Simulation summary

Within BEEF-vdW, an Au atom occupying a Pd lattice site in PdSn$_{4}$ [C2/m, monoclinic] (on 1 of 6 sublattice sites) (remark: doubtful: it includes the strain energy of another functional's geometry) is found to have a substitutional energy of 0.79 eV.
Within r2SCAN, a neutral Al-on-Ag antisite in Au4AgZn2Al [R-3m] (32-atom cell, from the pure elements) is found to have a formation energy E$_{f}$ of -0.43 eV.
the (100) TiPd$_{7}$ surface [I4/mmm, tetragonal] (thickness t = 5.8 Å) was studied in r2SCAN, where its surface energy per unit area equals 1.89 J/m².
A Ni atom occupying a Cu lattice site in chalcopyrite CuInSe$_{2}$ [I$\bar{4}$2d, tetragonal] (25% Ni doping) was studied in PBE0-1/3, where its total spin moment m$_{s}$ of the cell equals 1 μB and its max. atomic spin moment m$_{s}$ equals 0.967 μB.
Within PET-OMat-S (machine-learned potential), a Be atom occupying an Al lattice site in cubic Pt$_{3}$Al (on 1 of 8 sublattice sites) is found to have a substitutional energy of 1.65 eV.
ScIrCoIn [F-43m] was studied in r2SCAN, where its E$_{form}$ equals -0.47 eV per atom.
Within HSE06, the (010) K$_{2}$TlBr$_{3}$ surface [Immm, orthorhombic] (thickness t = 6.5 Å) is found to have an ionization potential (IP) of 6.28 eV.
the (001) La$_{2}$NiAgZn surface [P2$_{1}$/m, monoclinic] (thickness t = 20.7 Å) was studied in r2SCAN, where its average DOS within approximately ±0.2 eV of the Fermi level equals 0.720 states/eV per atom.